Simulation summary

C₆H₁₂N₂S₂ [#14]
functional: r2SCAN with spin–orbit coupling
energy separation of the spin-split valence bands: 0.00 meV
VB spin-splitting coefficient α: 0.00 eV Å
conduction-band spin splitting Δc: 0.00 meV
CB spin-splitting coefficient α: 0.00 eV Å

Ag₇F₁₂Pb [#8]
functional: HSE06
theoretical energy gap for one spin direction: 3.73 eV